First-principles data

Q: What does r2SCAN ΔSCF give for Al on Hf's site next to Ba on Hf's site in monoclinic HfO2 [P21/c] (charge -3, atom: O with 1 Al at 1.78 Å, 1 Hf at 2.01 Å and 1 Ba at 2.43 Å, 1.8 Å from the defect) (remark: such values missed their lab check)?
A: The oxygen 1s core-electron binding energy minus its value at the same site in the defect-free lattice is -1.56 eV, the O 1s XPS chemical shift vs. the mean of all oxygen sites in the defect-free crystal is -1.80 eV, the initial-state component of the oxygen 1s XPS chemical shift, referenced to the same crystallographic site in the defect-free host is -1.73 eV and the final-state contribution to the O 1s core-level shift relative to the same site in the perfect crystal is 0.17 eV.

Q: What does r2SCAN+rVV10 give for the band of the rock of NH2 bonded to Si (the lower in wavenumber of 2 such; 2 modes per cell) at the reacting site after the step N-H* + HfCl4 → N-HfCl3* + HCl on NH<sub>2</sub>/NH-terminated β-Si<sub>3</sub>N<sub>4</sub>(10-10) (4.5 NH<sub>2</sub> nm⁻², 4.5 NH nm⁻²) (A<sub>cell</sub> = 1.3 nm²) (remark: such values missed their lab check in r2SCAN+rVV10; the product may have lower forms; less sure, as it couples to atoms that were held)?
A: The harmonic vibrational frequency of the band's lowest mode is 842 cm^-1 and the ω<sub>harm</sub> (highest mode of the band) is 874 cm^-1.

Q: What does r2SCAN meta-GGA give for an O vacancy near the interface of amorphous SiO2 on β-Ga2O3(-201) (0.9 Å into the β-Ga2O3 from interface 2, at a site bonded to 3 Ga) (remark: one site in one model; not converged with the cell's size; the same calculation in HSE06 missed its lab check)?
A: The Fermi-level position of the +2/0 charge-state crossover above the β-Ga<sub>2</sub>O<sub>3</sub> VBM is 1.47 eV.

Task: estimate the BEEF-vdW on rev-vdW-DF2 geometries result for an ordered monolayer of the aminosilane C8H21NSi (O-H* + R-SiMe2(NMe2) → O-SiMe2R* + HNMe2, R = butyl) on hydroxylated rutile SnO2(110), with 4.7 terminal OH and 4.7 bridging OH per nm² (remark: this kind of calculation missed its lab check; sensitive to the slab's thickness).
Answer: surface coverage giving the lowest energy per molecule, out of 2.33 and 3.11 2.33 molecules/nm²

Q: What does HSE06 ΔSCF on r2SCAN geometries give for an O atom (neighbours Zn at 2.04 Å (which has 4 O), In at 2.07 Å (5 O), In at 2.16 Å (6 O), In at 2.52 Å (6 O); 2.38 Å from the defect) at an O vacancy (charge +2; the missing O was bonded to 4 In; nearest metals In at 2.4 Å, In at 2.4 Å, In at 2.5 Å, In at 2.6 Å and Zn at 3.7 Å) in amorphous In-Zn mixed oxide with a molar In-to-Zn ratio of 5:1 (remark: not checked against measurements; a learned potential made the glass; without the cell's charged background, about 0.2 eV higher per unit of positive charge)?
A: The ΔE<sub>B</sub>(O 1s) with respect to the pristine-film O average is 0.05 eV.

Q: What does HSE06 ΔSCF on r2SCAN+rVV10 geometries give for a Si atom (in H2ISi; bonded to 2 H and I, and to O of the surface) of reacted SiH2I2 (split into H2ISi (on Cu and O) and I (on Cu)) on clean Cu<sub>2</sub>O(111) (at a coverage of 0.81/nm²) (remark: its lab check passed, but had no case like this; another termination may be more stable; the surface is metastable, as it has a lower form; includes a rearrangement of the slab; other products may be lower; less sure, as electrons probably drifted into a level that the hole pulls down)?
A: The Si 2p3/2 BE (vs. E<sub>vac</sub> of the adsorbate-free surface, one-point calibration to experiment) is 107.21 eV.

Q: What does r2SCAN+rVV10 give for a Hf atom (in Cl3Hf; bonded to 3 Cl, and to As of the surface) of the adsorbed product of the step HfCl4 → HfCl3* + Cl* on clean InAs(110) (at a coverage of 0.64/nm²) (remark: the product may have lower forms)?
A: The min. Hf-Cl bond distance is 2.29 angstrom, the longest Hf–Cl bond length is 2.34 angstrom, the adsorbate–substrate bond distance d(Hf–As) is 2.57 angstrom and the vertical position with respect to the top non-H surface atom prior to adsorption is 1.6 angstrom.

Q: What does HSE06 hybrid DFT give for Y<sub>La</sub> in A-La<sub>2</sub>O<sub>3</sub> (charge -1, spin 1/2, about Cs symmetry, nucleus: Y with 7 O at 2.22 to 2.95 Å, part of the defect, 5.22 Å from the atom with the most spin) (remark: the defect's images may have set the spin's place)?
A: The Voronoi spin population of the atom is 0.062 electrons, the site-projected net spin of s character (PAW sphere) is 0.001 electrons, the atomic p spin population ρ<sub>p</sub> (PAW sphere) is 0.006 electrons, the d-orbital spin population in the atom's PAW sphere is 0.042 electrons and the f-orbital spin population in the atom's PAW sphere is 0.002 electrons.

Task: estimate the HSE06-D3(BJ)//r2SCAN+rVV10 result for the etch step NF3(g) → 2 F (each on 1 Ti) + NF (on 1 O), with the surface's Ti-O and Ti-O parted (NF3 breaking its N-F bond) on unmodified anatase TiO<sub>2</sub>(001) (A = 1.28 nm² per surface cell) (remark: not checked against measurements; the surface is metastable, as it has a lower form).
Answer: adsorption energy of the reactant in the initial state, negative when bound -0.29 eV and reaction energy from the separated reactants to the product -5.02 eV

Q: What does r2SCAN+rVV10 give for the reaction Al-O + H2O → Al-OH + H-O of one molecule with one Al-O bond in amorphous-phase LaAlO<sub>3</sub> (at one 1.73 Å bond picked as typical, with the attacked Al bonded to 4 O, and the leaving O to 2 Al and 2 La at angles of 84°, 118° and 131° to the bond, at the transition state) (remark: a learned potential made the glass; other bonds change too; the attacked bond doesn't fully break)?
A: The Bader charge on Al at the site of attack is 2.49 e, the partial charge (Bader) on the leaving O is -1.44 e, the net Bader charge on the reacting molecule's O is -1.41 e and the Bader charge on the transferred H atom is 0.57 e.

Task: estimate the r2SCAN meta-GGA result for the Σ3 (112)[1-10] symmetric tilt CSL boundary in CsCl-type IrAl with Al substituted by Ni (solute on the roomiest Al site, 0.88 nm² of boundary per solute atom) (remark: not checked against measurements).
Answer: solute binding energy relative to a substitutional site in bulk IrAl, negative if bound 0.51 eV

Q: What does GGA-PBEsol give for the band of the O-H stretch of hydrogen-bonded OH bonded to two Al and Ru (one mode per cell) at the reacting site after the step Ru(chd)(CO)3 → Ru(chd)(CO)2* + CO (chd = 1,3-cyclohexadiene) on hydroxylated α-Al<sub>2</sub>O<sub>3</sub>(0001) slab bearing 15.3 bridging OH per square nanometer of surface (A<sub>cell</sub> = 1.4 nm²) (remark: the product may have lower forms)?
A: The average bond length for the stretching mode is 0.998 angstrom.